* reaction Ni(dmap)2(g) + Si2H6(g) → Ni(s) + 2 SiH3OCH(CH2N(CH3)2)(CH3)(g), dmap: 1-dimethylamino-2-propoxide: optB88-vdW//rev-vdW-DF2 (remark: this method missed its lab check, putting depositions too far uphill) ΔEel for the reaction -2.22 eV, Gibbs free energy of reaction at 200 °C and 1 bar partial pressure of each gas -2.38 eV, Gibbs free energy of reaction at 300 °C and 1 bar partial pressure of each gas -2.42 eV, Gibbs free energy of reaction at 400 °C and 1 bar partial pressure of each gas -2.46 eV
* the reaction 5 Ti(CH3)2Cp2(g) + 9 SiH2Cl2(g) → Ti5Si3(s) + 10 CpH(g) + 6 SiHCl3(g) + 10/3 CH3CH2CH3(g) + 8/3 H2(g): optB88-vdW//rev-vdW-DF2 (remark: this method missed its lab check, putting depositions too far uphill) ΔEel for the reaction 1.35 eV, Gibbs free energy of reaction at 200 °C and 1 bar partial pressure of each gas -3.71 eV, Gibbs free energy of reaction at 300 °C and 1 bar partial pressure of each gas -4.80 eV, Gibbs free energy of reaction at 400 °C and 1 bar partial pressure of each gas -5.85 eV
* the reaction Sc(MeCp)3(g) + 3 SiH2I2(g) → ScSi(s) + 3 cyclo[C(CH2)CHCHCHCH](g) + 2 SiHI3(g) + 7/2 H2(g): r2SCAN+rVV10//rev-vdW-DF2 (remark: this method missed its lab check, putting depositions too far uphill) ΔEel for the reaction 6.12 eV, Gibbs free energy of reaction at 200 °C and 1 bar partial pressure of each gas 2.78 eV, Gibbs free energy of reaction at 300 °C and 1 bar partial pressure of each gas 2.20 eV, Gibbs free energy of reaction at 400 °C and 1 bar partial pressure of each gas 1.61 eV
* reaction Co(iPr-amd)2(g) → Co(s) + 3/2 HiPr-amd(g) + 1/2 CH3CH(CH3)NCCH2(g) + 1/2 CH3CN(g) + 1/4 C2H4(g), HiPr-amd: N,N'-diisopropylacetamidine, iPr-amd: N,N'-diisopropylacetamidinate: r2SCAN+rVV10//rev-vdW-DF2 (remark: this method missed its lab check, putting depositions too far uphill) ΔEel for the reaction 0.85 eV, Gibbs free energy of reaction at 200 °C and 1 bar partial pressure of each gas -0.85 eV, Gibbs free energy of reaction at 300 °C and 1 bar partial pressure of each gas -1.18 eV, Gibbs free energy of reaction at 400 °C and 1 bar partial pressure of each gas -1.51 eV
* the reaction 2 Ni(CH2CHCH2)Cp(g) + 7 [Al(CH3)2Cl]2(g) + 17/2 H2(g) → Ni2Al3(s) + 2 Al(CH2CHCH2)(CH3)2(g) + 2 AlCp(g) + 7 Al(CH3)Cl2(g) + 17 CH4(g): RPBE//rev-vdW-DF2 (remark: this method missed its lab check, putting depositions too far uphill) ΔEel for the reaction -6.64 eV, Gibbs free energy of reaction at 200 °C and 1 bar partial pressure of each gas -12.45 eV, Gibbs free energy of reaction at 300 °C and 1 bar partial pressure of each gas -13.83 eV, Gibbs free energy of reaction at 400 °C and 1 bar partial pressure of each gas -15.14 eV